First-principles data

[r2SCAN meta-GGA] V2Ni2Pd [No. 127]: modulus of the nickel nuclear quadrupole coupling e²Qq/h = 8.85 MHz, frequency of the uppermost Ni NQR line = 4.49 MHz, EFG Vzz (Pd) = 0.64 ×10²¹ V/m², asymmetry parameter η of the Pd EFG tensor = 0.00, modulus of the palladium nuclear quadrupole coupling e²Qq/h = 10.3 MHz, frequency of the uppermost Pd NQR line = 3.08 MHz
[r2SCAN + spin-orbit coupling] CsKGeSeS2 [No. 12]: SOC-induced valence-band spin splitting = 0.00 meV, VB spin-splitting coefficient α = 0.00 eV Å, spin splitting ΔCB = 0.00 meV, conduction-band spin-splitting constant α = 0.00 eV Å
[r2SCAN shifted to the HSE06 gap + spin-orbit coupling] C3H10I3NO3Pb [No. 5]: n (λ = 589 nm, E nearly ⊥ bc) = 2.17, index of refraction at 589 nm for light polarized 7° from the c-axis = 2.26, index of refraction for b-polarized light (589 nm) = 2.92
[r2SCAN meta-GGA] Hf2NiGa3 [No. 8]: electronic DOS at the Fermi energy = 0.40 per eV per atom
[r2SCAN meta-GGA] SrMg2ZnIn [No. 107]: reflectivity at 450 nm = 50 %, reflectivity at 550 nm = 66 %, reflectivity at 633 nm = 69 %, reflectivity at 650 nm = 69 %
[HSE06 hybrid DFT] CoTi3Se6 [No. 148]: calculated band-gap energy = 0.26 eV
[HSE06 hybrid DFT] Ca3Ir2As4 [No. 12]: calculated band-gap energy = 0.00 eV
[r2SCAN meta-GGA] MgZrPtGa [No. 216]: electron occupation of the 4p subshell per gallium atom = 2.7, occupied Ga 4p band center relative to the Fermi level = -3.31 eV
[r2SCAN meta-GGA] Mg5Hg3 [No. 193]: Fermi-level DOS including spin-orbit effects = 0.26 per eV per atom
[r2SCAN meta-GGA] LaYCo2Ge4 [No. 38]: formation energy from the elements = -0.63 eV/atom
[r2SCAN+rVV10 shifted to the HSE06 gap] CsLiCeTe3 [No. 11]: calculated absorption onset relative to the band gap = 0.24 eV, optical absorption edge at 10 μm⁻¹ (direct transitions only) = 1.82 eV, direct absorption coefficient at 589 nm = 19 per μm, photovoltaic efficiency limit of a 0.5 μm film from direct optical transitions = 26.3 %
[r2SCAN meta-GGA] YPd6Sn [P4/mmm]: reflectivity at 450 nm = 56 %, reflectivity at 550 nm = 59 %, reflectivity at 633 nm = 59 %, reflectivity at 650 nm = 59 %